Calculated properties

[r²SCAN+rVV10] otherwise bare Ge(001)-2×1, loss peak (mostly the Ge-H stretch of GeH bonded to three Ge) in the infrared difference spectrum (after less before, reacting groups only, field normal to the surface, 20 cm-1 line width) of the step I* + H* → HI(g) (at facing atoms of two dimer rows (Ge-I and Ge-H)), 2.6 nm² supercell (remark: not checked against measurements; the product may have lower forms): IR band strength lost per cell, taken as that of one line with the same peak amplitude = 14 km/mol
[r²SCAN+rVV10//rev-vdW-DF2] reaction Rh(hfac)(CO)2* + O* → Rh(CO)2* + CF3C(O)2CHC(CF3)O* on Rh(111) precovered with 7.6 O per nm², 1.57 nm² cell, hfac: hexafluoroacetylacetonate (remark: the same calculation in rev-vdW-DF2 missed its lab check on clean surfaces' barriers; the layer rearranges into a higher form than its reference, and a lower one may exist; the layer has a lower arrangement that the search missed; the search may have missed a lower arrangement of the layer; the barrier may be too low, as DFT didn't follow the whole path; DFT didn't follow the whole path; the slab's lower magnetic state isn't used): ΔE‡ from the separately adsorbed reactants = 1.45 eV
[rev-vdW-DF2//r²SCAN+rVV10] bulk crystalline NiF2 (P42/mnm), etch reaction NiF2(s) + 2 PMe3(g) → NiF2(PMe3)2(g) (remark: only r2SCAN+rVV10 has a lab check's verdict): ΔE_overall per atom removed = -0.78 eV
[rev-vdW-DF2] CO-covered Al-terminated NiAl(100), 1.0 nm² surface supercell (remark: lies above a mixture of thinner and denser layers in rev-vdW-DF2): electron work function at a surface coverage of 6.0 nm⁻² = 5.23 eV, mean atoms-in-molecules (Bader) net charge per adsorbate at 6.0 per square nanometre = -2.64 e, electron work function at a surface coverage of 8.0 nm⁻² = 5.30 eV, mean atoms-in-molecules (Bader) net charge per adsorbate at 8.0 per square nanometre = -2.28 e
[HSE06 hybrid DFT] o-HfO2 (Pca2_1, No. 29), Hf-site Lu, charge 0, spin 1/2, about C1 symmetry, nucleus: O with 3 Hf at 2.05 to 2.15 Å, 2.72 Å from the atom with the most spin (remark: a lower, rearranged state exists; the defect's images may have set the spin's place; the electron may be partly the host's own): ¹⁷O HFC principal value A_ii (lowest in magnitude) = 0.90 MHz, intermediate-magnitude principal value of the ¹⁷O hyperfine tensor = 1.09 MHz, oxygen-17 hyperfine interaction tensor eigenvalue farthest from zero = -16.5 MHz, core spin-polarisation contribution to A_iso(¹⁷O) = 4.83 MHz
[r2SCAN meta-GGA] Ni atom inserted into amorphous GeSe, in charge state +2, E_F = (E_VBM + E_CBM)/2, averaged over the most favourable site per cell (remark: not checked against measurements; a learned potential made the glass): dissolution energy relative to bulk Ni = 0.13 eV, solution energy referenced to the isolated Ni atom = -4.46 eV
[a mean-field microkinetic model on rev-vdW-DF2 (worse than guessing on published processes)] thermal ALD of NiSi on Ni/Si-terminated NiSi(010) (axes b < a < c) from Ni(iPr-amd)2, then SiH3CH3, doses: 10 Pa for 2 s then 100 Pa for 10 s, with 5 s purges, iPr-amd: N,N'-diisopropylacetamidinate (remark: this model missed its lab check; growth from the precursor alone may be false; the precursor already loosens a ligand as it lands; the model has no sink for the precursor's carbon, so any that stays limits growth; saturation is unsure, as dense layers rebuild the surface; no growth of NiSi, with solid C favoured; that may be false, as this functional puts deposition too far uphill): net Ni gain per ALD cycle at a substrate temperature of 100 °C = 0.00 atoms/nm², net Si gain per ALD cycle at a substrate temperature of 100 °C = 0.00 atoms/nm², net Ni gain per ALD cycle at a substrate temperature of 200 °C = 0.00 atoms/nm², net Si gain per ALD cycle at a substrate temperature of 200 °C = 0.00 atoms/nm²
[TASK] O-deficient site (V_O) with added H close to the a-Al2O3/a-SiO2 interface, within non-crystalline Al2O3, 1.2 Å from interface no. 2 (remark: one site in one model; the same calculation in HSE06 missed its lab check): thermodynamic transition level ε(+1/-1) relative to the valence band maximum of amorphous Al2O3 = 3.76 eV
[HSE06 on r²SCAN geometries] amorphous 1:3:2 indium-gallium-zinc oxide, O atom (bonded to 1 In, 1 Ga and 2 Zn; 3.03 Å from the defect) at an O vacancy (charge 0; the missing O was bonded to 1 In, 1 Ga and 2 Zn; nearest metals In at 1.5 Å, Zn at 1.8 Å, Ga at 2.0 Å, Zn at 2.5 Å and Ga at 3.6 Å) (remark: such values missed their lab check; a learned potential made the glass): ¹⁷O quadrupole coupling C_Q (eQV_zz/h) = 2.86 MHz
[HSE06 hybrid DFT] O-deficient site (V_O) with added Se close to the a-Al2O3/a-InGaZnO4 interface, within non-crystalline InGaZnO4, 0.2 Å from interface no. 1 (remark: one site in one model; a lower structure may be missing; the passivant doesn't stay bonded at the defect; includes a wider rearrangement of the stack; its depth differs with its charge; not checked against measurements): passivation reaction energy (negative if exothermic) exchanging atoms with trigonal Se (Fermi level at mid-gap of amorphous InGaZnO4) = -0.87 eV, energy of the passivation reaction with H2Se that releases H2 (negative = exothermic), E_F at midgap of amorphous InGaZnO4 = -0.88 eV
[DD-r²SCAN] cubic MgO (Fm-3m, No. 225), complex of Mg-site Li and Mg-site Li, charge-state-specific ground-state geometry (remark: the pair may not be bound; not checked against measurements): relaxation volume in charge state -2 with the Fermi level at the valence band maximum = 2.3 Å3, V_rel (q = -2, E_F = CBM) = -18.5 Å3, lowest (most negative or least positive) strain derivative of the formation energy among defect orientations, (001) biaxial tension, charge state -2, Fermi level at the valence band maximum = -39 meV/%, biaxial strain coefficient of the defect formation energy ((001) plane, tensile positive), highest value over all orientations, charge state -2, Fermi energy at the valence-band edge = -34 meV/%, strain derivative of the defect formation energy for uniaxial stress along [110] (tensile strain positive), charge state -2, E_F at the VBM, minimum over defect orientations = -19 meV/%, formation energy change per unit tensile strain under [110] uniaxial stress, highest value over orientations, q = -2, E_F at the valence band maximum = -16 meV/%
[optB88-vdW//rev-vdW-DF2] bond-breaking step MoO2I2* → MoOI2* + O* on boron-precovered molybdenum (321), 16.2 B nm⁻², 1.11 nm² surface supercell (remark: the same calculation in rev-vdW-DF2 missed its lab check on clean surfaces' barriers; the saddle has no imaginary mode on a rigid slab; the surface itself rearranges; the search may have missed a lower arrangement of the layer): transition-state energy referenced to the vapour-phase reactant = -2.82 eV, transition-state destabilisation relative to the clean surface, both energies referenced to the gas (positive = less stable) = 3.92 eV
[HSE06 hybrid DFT] cubic C (Fd-3m, No. 227), complex of substitutional Be and substitutional Ge, charge -1, spin 1/2, about C3v symmetry, nucleus: Be with 3 C at 1.61 Å and 1 Ge at 1.88 Å, part of the defect, 1.88 Å from the atom with the most spin: ⁹Be hyperfine tensor principal value of least absolute size = -18 MHz, principal hyperfine value of Be-9, middle in magnitude = -18 MHz, ⁹Be hyperfine tensor principal value of greatest absolute size = -31.6 MHz
[transition-state theory with Eckart tunneling on PW6B95-D3(BJ)//ωB97X-D3(BJ)] gas-phase reaction of AlH(CH3)2 with CH3CH(CH3)OH to form Al(CH3CH(CH3)O)(CH3)2 by proton transfer and H2 elimination (remark: the same calculation in ωB97M-V missed its lab check on rates; overstated, as the saddle lies below the reactants): log₁₀[k_∞(100 °C)/(cm³ molec⁻¹ s⁻¹)] = -10.7, log₁₀[k_∞(200 °C)/(cm³ molec⁻¹ s⁻¹)] = -11.6, log₁₀[k_∞(300 °C)/(cm³ molec⁻¹ s⁻¹)] = -12.2, log₁₀[k_∞(400 °C)/(cm³ molec⁻¹ s⁻¹)] = -12.7
[CCSD(T)//ωB97X-D3(BJ)] gaseous LaEt2(OH), name: diethyl(hydroxo)lanthanum (remark: not checked against measurements): first vertical ionization energy = 7.57 eV, adiabatic ionisation energy to the rearranged cation = 6.58 eV, adiabatic electron affinity EA_ad = 0.41 eV, first VDE of the corresponding monoanion = 0.60 eV
[r²SCAN+rVV10] As2Se3 glass, sampled over 5 simulation boxes of 105 atoms (remark: a learned potential made the glass): density = 4.41 g/cm³